Calculated properties

With harmonic transition-state theory on rev-vdW-DF2, we obtain for the reaction Rh(acac)(cod)* → Rh(cyclo[CH2CH2CHCHCH2CHCHCH])(acac)* + H* on Rh(211) (acac: acetylacetonate, cod: 1,5-cyclooctadiene) (remark: this method missed its lab check on barriers) a log10 of the rate constant of the forward reaction in s⁻¹ at 200 °C of 10.0, a log10 of the rate constant of the forward reaction in s⁻¹ at 300 °C of 10.5 and a log10 of the rate constant of the forward reaction in s⁻¹ at 400 °C of 10.9.
With harmonic transition-state theory on RPBE//rev-vdW-DF2, we obtain for the Ir(100) surface reaction C2(ad) → 2 C(ad) a log10 of the rate constant of the forward reaction in s⁻¹ at 200 °C of 1.2, a log10 of the rate constant of the forward reaction in s⁻¹ at 300 °C of 3.3, a log10 of the rate constant of the forward reaction in s⁻¹ at 400 °C of 4.8 and a log10 of the backward rate constant in site⁻¹ s⁻¹ at 300 °C and unit coverages of -7.9.
Calculations on AlBr₃* → AlBr₂* + Br* over the clean Al-terminated D023-ZrAl₃(110) surface with harmonic transition-state theory on optB88-vdW//rev-vdW-DF2 (remark: the same calculation in rev-vdW-DF2 missed its lab check on barriers) yield a log10 of the rate constant of the forward reaction in s⁻¹ at 200 °C of 12.3, a log10 of the rate constant of the forward reaction in s⁻¹ at 300 °C of 12.3, a log10 of the rate constant of the forward reaction in s⁻¹ at 400 °C of 12.4, a log10 of the backward rate constant in site⁻¹ s⁻¹ at 300 °C and unit coverages of 11.0 and a reactive sticking coefficient at 300 °C (log10) of 0.0.
With harmonic transition-state theory on rev-vdW-DF2, we obtain for the reaction Co(tmeda)Cl2* → Co(CH3N(CH3)CH2CHN(CH3)CH3)Cl2* + H* on Co(0001) (tmeda: tetramethylethylenediamine) (remark: this method missed its lab check on barriers; a bond is so stretched that an adsorbate may be little more than its pieces; the barrier may be far too high, as the path may not begin at the reactant's lowest pose; it probably has a faster way to split; further bonds break past the saddle) a log10 of the rate constant of the forward reaction in s⁻¹ at 200 °C of -14.6, a log10 of the rate constant of the forward reaction in s⁻¹ at 300 °C of -10.0 and a log10 of the rate constant of the forward reaction in s⁻¹ at 400 °C of -6.7.
With harmonic transition-state theory on rev-vdW-DF2, we obtain for the reaction Si2Cl6* → SiCl2SiCl3* + Cl* on Si-terminated CoSi2(111) precovered with 8.1 Cl per nm² (1.12 nm² cell) (remark: this method missed its lab check on clean surfaces' barriers; the surface itself rearranges; the saddle has no imaginary mode on a rigid slab; the layer rearranges into a higher form than its reference, and a lower one may exist; the saddle is mainly another motion than the bond's breaking; may be too fast, as any rise to the separated fragments isn't counted) a log10 of the rate constant of the forward reaction in s⁻¹ at 200 °C of -28.2, a log10 of the rate constant of the forward reaction in s⁻¹ at 300 °C of -21.2 and a log10 of the rate constant of the forward reaction in s⁻¹ at 400 °C of -16.3.
Calculations on *W(C₂H₅)Cl₄ + *H → *WCl₄ + *C₂H₆ on W(110) with harmonic transition-state theory on optB88-vdW//rev-vdW-DF2 (remark: the same calculation in rev-vdW-DF2 missed its lab check on barriers; only an estimate, as no saddle converged) yield a log₁₀(k_1/s⁻¹), forward step, per site with θ = 1 for each adsorbed reactant, T = 200 °C of -2.1, a log₁₀(k_1/s⁻¹), forward step, per site with θ = 1 for each adsorbed reactant, T = 300 °C of 0.7, a log₁₀(k_1/s⁻¹), forward step, per site with θ = 1 for each adsorbed reactant, T = 400 °C of 2.6 and a log10 of the backward rate constant in site⁻¹ s⁻¹ at 300 °C and unit coverages of -0.2.
With harmonic transition-state theory on optB88-vdW//rev-vdW-DF2, we obtain for the reaction SiH₃N(CH₃)₂* → SiH₂N(CH₃)₂* + H* on Ni-terminated δ-Ni₂Si(100) (axes b < a < c) precovered with 13.4 Si per nm² (1.05 nm² cell) (remark: the same calculation in rev-vdW-DF2 missed its lab check on clean surfaces' barriers; the surface itself rearranges; may be too fast, as any rise to the separated fragments isn't counted) a log10 of the rate constant of the forward reaction in s⁻¹ at 200 °C of 7.1, a log10 of the rate constant of the forward reaction in s⁻¹ at 300 °C of 8.0, a log10 of the rate constant of the forward reaction in s⁻¹ at 400 °C of 8.7 and a reactive sticking coefficient at 300 °C (log10) of -2.4.
With harmonic transition-state theory on rev-vdW-DF2, we obtain for the reaction Ni(EtCp)2* + H* → Ni(EtCp)* + EtCpH* on Ni(111) (EtCpH: 1-ethylcyclopentadiene) (remark: this method missed its lab check on barriers; the path may rise further; only an estimate, as no saddle converged) a log₁₀(k_1/s⁻¹), forward step, per site with θ = 1 for each adsorbed reactant, T = 200 °C of 9.0, a log₁₀(k_1/s⁻¹), forward step, per site with θ = 1 for each adsorbed reactant, T = 300 °C of 9.7, a log₁₀(k_1/s⁻¹), forward step, per site with θ = 1 for each adsorbed reactant, T = 400 °C of 10.2 and a log10 of the backward rate constant in site⁻¹ s⁻¹ at 300 °C and unit coverages of 1.1.